* α-quartz germanium dioxide (space group No. 152), Fe_i diffusion, path: the lowest for long-range travel along one line, charge +3: DFT (PBEsol) (remark: not checked against measurements) migration barrier 0.40 eV, migration volume (positive if pressure raises the barrier) 3.5 Å³
* a-InZnO (In:Zn = 1:1), O atom (bonded to 1 In and 3 Zn; 3.98 Å from the defect) at interstitial H (charge +1; as a hydroxyl; nearest metals Zn at 2.5 Å, Zn at 2.5 Å, In at 2.7 Å, In at 3.0 Å and In at 3.0 Å): r2SCAN meta-GGA (remark: such values missed their lab check; a learned potential made the glass) quadrupole coupling C_Q of ¹⁷O -2.51 MHz, field-gradient asymmetry η 0.14
* monolayer TaOClBr in the NbOI2 structure, Cl on the upper side and Br on the lower side, structure relaxed starting from a polar configuration: r2SCAN+rVV10 (remark: not checked against measurements; it has no polar well) valence band maximum relative to the vacuum above (at X) -6.039 eV, conduction band minimum relative to the vacuum above (at Y) -4.843 eV
* orthorhombic TiSi2 (titanium disilicide) (space group No. 63), boron at an interstitial site, B2H6 and H2 partial pressures of 1 bar each, compound formation neglected: r2SCAN meta-GGA (remark: not checked against measurements) log10 of the solubility in B atoms per host atom (100 °C) -25.8, log10 of the solubility in B atoms per host atom (400 °C) -12.3, log10 of the solubility in B atoms per host atom (800 °C) -5.9
* polar orthorhombic (Pca21) Hf0.25Zr0.75O2 with Ga on 6.25% of the cation sites and compensating vacancies on 1.56% of the O sites, fully relaxed Zr23Hf7Ga2O63 supercell, one special quasi-random structure: DFT (PBEsol) (remark: not checked against measurements) mean optical permittivity 5.36
* monoclinic HfO2 (space group P21/c), Si on Hf's site next to Sn on Hf's site, charge -1, spin 1/2, about C1 symmetry, nucleus: Si with 4 O at 1.65 to 1.72 Å, part of the defect, 3.92 Å from the atom with the most spin: DD-PBE0 on HSE06 geometries (remark: this charge is never the stable one) net spin on the atom (in its Voronoi cell) 0.008 electrons
* SiO2/4H-SiC structure (polar faces) after nitridation, C atom (bonded to 2 H at 1.09 Å and 2 Si at 1.93 to 1.97 Å; bonded to the added H; 1.3 Å into the amorphous SiO2 from the interface at the Si face (0001) of 4H-SiC) at interstitial H (charge 0; spin moment 1 μB; 1.5 Å into the amorphous SiO2 from the interface at the Si face (0001) of 4H-SiC) in a stack: r2SCAN ΔSCF on HSE06 geometries (remark: atoms' shifts narrowly missed their lab check; one small model of the interface; the mean of any spin-split line; includes a wider rearrangement of the stack; atoms move off their sites) core-level C 1s binding-energy shift (relative to the same atom without the defect) 0.04 eV
* cubic Al4Sb3As (space group No. 215), phosphorus at an interstitial site, atomically ordered alloy: DD-RSH-CAM distance from the P atom to its nearest neighbour, Al (charge +1) 2.26 Å, distance from the P atom to its nearest neighbour, Al (charge -1) 2.31 Å